{"compound": "VNCl4", "space_group": "P-1", "system": "O substituting for N, 1 in 6", "method": "HSE06+D3(BJ)", "calculated largest E_g near the Fermi energy [eV]": 2.620, "calculated energy of the lowest unoccupied state relative to the highest occupied state [eV]": 2.620, "M_tot per cell [μB]": 1}
{"compound": "TaNbCAs", "space_group": "P-6m2, no. 187", "system": "Si_{As} defect (next to 6 Nb), 1 of 8 replaced", "method": "r2SCAN", "density of states within about 0.4 eV of the Fermi energy [states/eV per atom]": 0.310}
{"compound": "Ti2Ir9Ni", "space_group": "P4/mmm, no. 123", "method": "LDA", "density of states within about 0.4 eV of the Fermi energy [states/eV per atom]": 0.954}
{"compound": "ordered CuCNSe0.25S0.75", "space_group": "R3m, no. 160", "method": "HSE06", "D_calc [g cm⁻³]": 2.984, "mean nearest-neighbor separation [Å]": 1.486, "cell length a [Å]": 7.891, "unit cell dimension c [Å]": 16.51, "mean nearest-neighbor distance d_NN(S) [Å]": 1.665, "mean nearest-neighbor distance d_NN(Se) [Å]": 1.816}
{"compound": "Tl2Cu2HfSe4", "space_group": "C2/m, no. 12", "method": "PBEsol", "lowest zone-center optical phonon frequency (negative if imaginary) [cm-1]": 33.75}
{"compound": "Ag3AsSe4", "space_group": "Pmn21, no. 31", "method": "PET-OMat-S (machine-learned potential)", "bulk modulus B_0 [GPa]": 38}
{"compound": "KLi6IrO6", "space_group": "R-3m, no. 166", "system": "neutral O_{i} defect, supercell size: 28 atoms, reference: pure elements", "method": "PBEsol", "defect formation enthalpy ΔH_f [eV]": 0.8}
{"compound": "La3Pt7Ag2", "space_group": "C2/m", "system": "neutral Ag vacancy, 36-atom cell", "method": "HSE06", "density of states within about 0.4 eV of the Fermi energy [states/eV per atom]": 0.411}
{"compound": "TiMoCu", "space_group": "P4/nmm, no. 129", "system": "(100) surface plane, film thickness 6.2 Å", "method": "HSE06", "density of states within about 0.2 eV of the Fermi energy [states/eV per atom]": 0.647}
{"compound": "Si2CGe", "space_group": "Fmm2, no. 42", "system": "(110) surface plane, film thickness 13.0 Å", "method": "PET-OMat-S (machine-learned potential)", "specific surface energy [J/m^2]": 1.0}
{"compound": "Ba3NiGe2O8", "space_group": "P-3m1", "method": "PBEsol", "maximum spin magnetic moment on a single atom [μB]": 1.599}
{"compound": "La8PtAu2", "space_group": "C2/m, no. 12", "system": "(110) surface plane, film thickness 5.0 Å", "method": "BLYP", "work function [eV]": 1.4}